First-principles data

- tetragonal CaSnTe2 (P4/mmm, no. 123), -4.5% biaxial strain parallel to (001), zero out-of-plane strain: DFT (LDA) strain energy per atom 60.93 meV per atom, mean in-plane normal stress in the tension-positive convention -8.096 GPa
- rhombohedral In4GaP3Sb2 (R3m, no. 160), biaxially strained by +0.8% in the (11-20) plane: BLYP+D3 strain energy per atom 1.098 meV per atom, mean in-plane normal stress in the tension-positive convention 0.719 GPa
- hexagonal SiGe (P-6m2, no. 187), +2.4% shear deformation between [0001] and [11-20]: DFT (r2SCAN) strain energy per atom 2.036 meV per atom, shear stress 1.275 GPa
- GeSi3 (P2/m), -1.5% biaxial strain in the (010) plane: DFT (LDA) strain energy per atom 5.767 meV per atom, mean in-plane normal stress in the tension-positive convention -3.042 GPa
- rhombohedral CuF3 (R-3c, no. 167), biaxially strained by -2.4% in the (10-10) plane: hybrid DFT (HSE06) (remark: doubtful) strain energy per atom -133.3 meV per atom, mean in-plane normal stress in the tension-positive convention -2.222 GPa
- chalcopyrite AgTlSe2, -2.25% biaxial strain parallel to (100), zero out-of-plane strain: CAM-B3LYP strain energy per atom 9.737 meV per atom, mean in-plane normal stress in the tension-positive convention -2.466 GPa
- rock-salt GaN, biaxially strained by +3% in the (110) plane: GFN1-xTB (tight binding) strain energy per atom 11.86 meV per atom, mean in-plane normal stress in the tension-positive convention 5.372 GPa
- trigonal HfSn2O6 (P-31m, no. 162), +2.4% uniaxial deformation along [0001]: DFT-PBEsol strain energy per atom 3.241 meV per atom, σ (uniaxial, tension positive) 3.631 GPa
- tetragonal MgInBr2Cl (P4/mmm, no. 123), +2% uniaxial deformation along [110]: SevenNet-0 (machine-learned potential) strain energy per atom 0.982 meV per atom, σ (uniaxial, tension positive) 0.550 GPa
- tetragonal AlN (P42/mnm, no. 136), biaxially strained by +1% in the (110) plane: DFT (r2SCAN) strain energy per atom 2.917 meV per atom, mean in-plane normal stress in the tension-positive convention 4.514 GPa
- monoclinic Cd2Hg2SeS2Te (Pm, no. 6), +1% uniaxial deformation along [010]: SevenNet-l3i5 (machine-learned potential) strain energy per atom 0.319 meV per atom, σ (uniaxial, tension positive) 0.342 GPa
- MgCaO2 (R-3m), -1.6% biaxial strain in the (0001) plane: DFT (LDA) strain energy per atom 5.611 meV per atom, mean in-plane normal stress in the tension-positive convention -5.158 GPa